Computed values

Calculations on a neutral H interstitial defect in SrZn₂Sb₂ (space group P3̄m1, trigonal) (supercell size: 30 atoms) with DFT-PBEsol yield a largest displacement of a host atom of 0.498 Å.

Calculations on a sheet of Hf4Se3S5 (space group Cm) (3 layers) with PBE+D3(BJ) yield a conduction band minimum below the vacuum level of 5.15 eV.

With PBE+D3(BJ), we obtain for P substituting for Te in TiMoS2Te2 (space group P-6m2) (1 in 8) an average DOS within approximately ±0.4 eV of the Fermi level of 0.636 states/eV per atom, a spin polarisation in the vicinity of the Fermi level of 8.69 %, a net spin magnetization integrated over the cell of 0.755 μ_B and a highest spin moment of any atom of 0.164 μ_B.

Calculations on a tetragonal rutile VO₂(001) slab (d_slab = 5.6 Å) with AM05 yield a net spin moment of 0.33 μB per atom.

With WC, we obtain for a neutral Li interstitial defect in SnSiGe₂ (space group Pmm2, orthorhombic) (relative to the pure elements, supercell of 32 atoms) (remark: doubtful: it includes the strain energy of another functional's geometry) a defect formation energy of -0.08 eV.

Calculations on PtRh₂Co₃ (space group P1, triclinic) with PET-OMat-S (machine-learned potential) yield a volume of 13.0 Å³ per atom.

Calculations on a MnP-type CoP(100) slab (d_slab = 10.0 Å) with DFT-r2SCAN yield an average DOS within approximately ±0.2 eV of the Fermi level of 0.455 states/eV per atom.

With DFT (LDA), we obtain for InAl₇N₄P₄ (space group Cm, monoclinic) (remark: doubtful: it includes the strain energy of another functional's geometry) a ΔE_f of -0.85 eV per atom.

Calculations on TiSnS₂Te₂ (space group P3m1, trigonal) with PBE+D3(BJ) (remark: doubtful) yield an average DOS within approximately ±0.4 eV of the Fermi level of 0.541 states/eV per atom.

Calculations on Al₄B₂As₃Sb₃ (space group P3m1, trigonal) with DFT-PBEsol yield a lattice parameter a of 3.965 Å and a c of 19.88 Å.

With PBE+D3(BJ), we obtain for a (111) slab of LuGa₃ (around 10 angstroms thick, outermost gallium swapped out for indium) (remark: doubtful) an average DOS within approximately ±0.2 eV of the Fermi level of 0.468 states/eV per atom.

With PBEsol+D3(BJ), we obtain for Cl at the O position (3-fold site) in SrAg₄PbO₄ (space group C2, monoclinic) (site fraction 1/12) (remark: doubtful: it includes the strain energy of another functional's geometry) a substitutional energy of 1.74 eV.

With DFT-r2SCAN, we obtain for a WGeSi(110) slab (space group I4mm, tetragonal) (d_slab = 11.6 Å) a work function φ of 4.33 eV.

Calculations on C14 Laves phase ZrRe₂ with DFT-PBEsol yield a ΔE_f of -0.35 eV per atom.

Calculations on I at the S position (site 4 of 4) in NbWMo₂S₈ (space group Pmm2, orthorhombic) (site fraction 1/16) with PBE+D3(BJ) yield an average DOS within approximately ±0.4 eV of the Fermi level of 0.141 states/eV per atom.

Calculations on a Cd₂SSe(112̄0) slab (space group P3m1, trigonal) (d_slab = 8.4 Å) with DFT (LDA) yield a surface energy γ of 0.42 J m⁻².